DFT results

[r2SCAN+U+rVV10 shifted to the HSE06 gap] orthorhombic Li2NiCl5 [Cmcm]: long-wavelength refractive index = 2.42, electronic dielectric constant = 5.84, real refractive index (589 nm) = 1.84, birefringence in the long-wavelength limit = 0.877, birefringence at 589 nm = 0.160, absorption threshold for vertical transitions at α = 1 μm⁻¹ = 1.25 eV
[r²SCAN] monoclinic Sc6GeSb2Te3 [C2/m]: atomic volume = 24.9 Å³/atom
[r2SCAN+rVV10] triclinic IrSe2 [P-1]: dNN(Ir–Se) = 2.44 Å
[r²SCAN] orthorhombic MgMnO4 [C222_1]: site-averaged Mn spin moment (incl. induced contributions) = 1 Bohr magnetons
[r²SCAN] Sr2Cu4Ga3Sn [P-4m2]: occupation n_5s per Sn atom = 1.5, Sn 5s-band center vs. EF (occupied states) = -7.47 eV, occupation n_5p per Sn atom = 3.2, Sn 5p-band center vs. EF (occupied states) = -2.92 eV
[HSE06] monoclinic Rb2NiHCl6 [C2/m]: calculated smallest valence-to-conduction band separation at the same k-point = 2.04 eV
[r²SCAN] ZrRh4Zn2Al [P4/mmm]: modulus of rigidity (G) = 87.0 GPa, Young's modulus = 228 GPa, Poisson's ratio (μ) = 0.31, ρ_calc = 9.62 g/cc, incompressibility K = 198 GPa, elastic anisotropy index Aᵁ = 0.17
[r²SCAN] monoclinic ErPN2 [P2_1/m]: avg. Bader vol. (Er) = 13.6 Å³, avg. Bader vol. (P) = 8.9 Å³, avg. Bader vol. (N) = 17.0 Å³
[r²SCAN] orthorhombic KCu2VSe4 [Ama2]: valence-band separation Ev1 − Ev2 = 0.03 eV
[r2SCAN+U+rVV10] monoclinic CoAl2Br8 [C2/m]: EFG Vzz (Co) = -8.40 ×10²¹ V/m², EFG asymmetry parameter η at the Co site = 0.94, magnitude of CQ(Co) = 85.3 MHz, highest ν_NQR(Co) = 16.6 MHz, EFG Vzz (Al) = -1.42 ×10²¹ V/m², EFG asymmetry parameter η at the Al site = 0.59
[HSE06] trigonal K2Pt(CN)6 [P-31m]: calculated band gap = 7.29 eV
[r²SCAN] monoclinic CsK2(CO3)2 [C2/m]: plasma frequency = 0.69 eV, Fermi velocity vF (rms) = 0.69 ×10⁵ m/s, resistivity–mean free path product (ρλ) = 76.1 ×10⁻¹⁶ Ω m², smallest intraband plasma frequency = 0.23 eV, maximum plasma frequency = 1.08 eV, resistivity–mean free path product along the best axis = 31.9 ×10⁻¹⁶ Ω m²
[r²SCAN] ZrMn5Al [Pnma]: Fermi-level density of states = 0.53 per eV per atom
[r2SCAN+rVV10 shifted to the HSE06 gap] orthorhombic CaBiO2(NO3) [Imm2]: absorption threshold for vertical transitions at α = 1 μm⁻¹ = 3.81 eV, calculated E_onset − Eg = 0.12 eV, absorption threshold for vertical transitions at α = 10 μm⁻¹ = 4.05 eV, linear absorption coefficient (direct transitions, 589 nm) = 0.00 per μm, ideal solar cell efficiency for a 0.5 μm thick absorber with direct absorption only = 0.2 %
[r2SCAN+rVV10 shifted to the HSE06 gap] Rb2AgAsS4 [P-1]: n(589 nm) at 32° from the b axis = 2.18, n (λ = 589 nm, E at 48° to c) = 2.22, refractive index at 589 nm in a direction 8° from the a axis = 2.30
[r²SCAN] orthorhombic Ru2AlP [Cmcm]: real part of the relative permittivity at 633 nm = 4.8, imaginary permittivity ε″ at 633 nm = 18
[r²SCAN] tetragonal ZrCuIn2 [P4/mmm]: ħω_p (intraband, unscreened) = 4.58 eV, lowest unscreened intraband plasma energy over electric-field directions = 4.46 eV, lowest bulk plasmon energy = 13.37 eV, fraction of incident sunlight absorbed by an opaque specimen = 49 %, visible transmittance T_vis at a film thickness of 10 nm = 21 %, spectral extent of optical hyperbolicity = 0.00 eV
[r²SCAN] hexagonal Y3Ir2In4 [P-6]: occupation n_4d per Y atom = 2.0, Y 4d-band center vs. EF (occupied states) = -2.29 eV, occupation n_5d per Ir atom = 8.1, Ir 5d-band center vs. EF (occupied states) = -2.31 eV, occupation n_5s per In atom = 1.1, In 5s-band center vs. EF (occupied states) = -5.93 eV
[r²SCAN] AcBiTiO6 [P-31c]: calculated smallest valence-to-conduction band separation at the same k-point = 2.40 eV, calculated Eg (with SOC) = 2.35 eV
[r²SCAN] tetragonal Hf2Fe5AlB2 [P4/mbm]: magnetic moment per atom = 0.48 μB/atom
[r²SCAN] TiNiSi-type LaPdSn: ε″ (interband, 3 eV) = 9.7, ε″ (interband, 5 eV) = 9.4
[r2SCAN+U] CdMnTeO6 [P-31c]: EFG Vzz (Cd) = -2.54 ×10²¹ V/m², EFG asymmetry parameter η at the Cd site = 0.00, EFG Vzz (Mn) = 0.87 ×10²¹ V/m², EFG asymmetry parameter η at the Mn site = 0.00, magnitude of CQ(Mn) = 6.94 MHz, highest ν_NQR(Mn) = 2.08 MHz
[r²SCAN] orthorhombic Sc2TiNiCu2Al3 [Amm2]: ratio of absorption cross-section to particle volume for a small sphere suspended in water at wavelengths of 400 to 700 nm = 16 μm²/μm³, ratio of absorption cross-section to particle volume for a small sphere suspended in water at wavelengths of 700 to 1350 nm = 4.0 μm²/μm³
[r²SCAN] orthorhombic RaPbSi2O6 [Cmcm]: formation energy relative to the convex hull = 0.0 meV per atom, crystal binding energy relative to isolated atoms = 5.86 eV atom⁻¹, ρ_calc = 6.00 g/cc, heat of formation with spin-orbit effects included = -2.768 eV atom⁻¹
[r2SCAN + SOC] Mn3VS6 [R3]: mL(V) with spins along the c direction = -0.026 Bohr magnetons, vanadium orbital moment m_orb for S ∥ a = -0.029 Bohr magnetons
[r2SCAN + SOC] monoclinic Sr2CuTaO6 [C2/m]: valence-band spin splitting Δv = 0.00 meV, linear-in-k valence-band spin-splitting parameter = 0.00 eV Å, energy separation of the spin-split conduction bands = 0.00 meV, spin-splitting coefficient α for conduction electrons = 0.00 eV Å
[r²SCAN] orthorhombic TbNiIn2 [Cmcm]: λ at the reflectance dip = 460 nm, reflectivity at the bottom of the spectral dip = 46 %
[r2SCAN+rVV10] monoclinic ordered CuGaTe1.5Se0.5 [C2]: stiffness coefficient c44 = 39.1 GPa, stiffness coefficient c55 = 26.1 GPa, stiffness coefficient c66 = 40.1 GPa, stiffness coefficient c15 = -10.4 GPa, stiffness coefficient c25 = 0.5 GPa, stiffness coefficient c35 = 9.6 GPa
[r²SCAN] HfZnPN [R-3m]: magnitude of CQ(Zn) = 12.2 MHz, highest ν_NQR(Zn) = 3.67 MHz, EFG Vzz (P) = 3.03 ×10²¹ V/m², EFG asymmetry parameter η at the P site = 0.00, EFG Vzz (N) = -1.31 ×10²¹ V/m², EFG asymmetry parameter η at the N site = 0.00
[r2SCAN+rVV10] monoclinic Ba2AuBi2 [C2/m]: fraction of incident sunlight absorbed by an opaque specimen = 58 %, visible transmittance T_vis at a film thickness of 10 nm = 29 %, spectral extent of optical hyperbolicity = 0.00 eV, interband ε2 averaged over 800–2500 nm = 9.5
[r2SCAN+U] Fe2AlO4 [P4122]: hydrostatic pressure coefficient of the energy gap = -14.4 meV/GPa, calculated volume deformation potential of the band gap aV = 2.73 eV, calculated derivative of the smallest direct gap with respect to ln V = 2.05 eV, volume dependence of the magnetic moment, ∂ln m/∂ln V = 0.14, incompressibility K = 190 GPa
[r²SCAN] tetragonal La8Si5Bi [I-4]: occupation n_6s per Bi atom = 1.5, Bi 6s-band center vs. EF (occupied states) = -10.88 eV, occupation n_6p per Bi atom = 3.6, Bi 6p-band center vs. EF (occupied states) = -2.45 eV